{"formula": "bixbyite In₂O₃", "sg": "Ia3̄", "case": "In-site Zn, charge +1, spin 1, on the In site with 6 O at a mean 2.19 Å, about C2 symmetry, nucleus: O with 3 In at 2.16 to 2.27 Å, with the most spin, mean of 2 alike", "xc": "r²SCAN on HSE06 geometries", "remark": "a lower, rearranged state exists", "quadrupole coupling eQVzz/h of ¹⁷O [MHz]": -10.2, "net spin on the atom (in its Voronoi cell) [electrons]": 0.679}